DFT-r2SCAN gives FePt on amorphous SiO2 (remark: a learned potential made the glass) a metal gate effective work function of 4.86 eV, a workfunction of the detached gate metal of 5.13 eV and an unrelaxed Wad of 0.460 J/m2.

DFT-r2SCAN predicts that the MgRu–Al2O3 interface (remark: a learned potential made the glass; this method failed a lab check: effective work function on HfO₂) has a metal gate effective work function of 3.40 eV.

DFT-r2SCAN predicts that the Pt3Ir–Al2O3 interface (remark: a learned potential made the glass; this method failed a lab check: effective work function on HfO₂) has a metal gate effective work function of 5.33 eV.

DFT-r2SCAN predicts that the Ti–ZrO2 interface (remark: a learned potential made the glass; this method failed a lab check: effective work function on HfO₂) has a metal gate effective work function of 3.74 eV.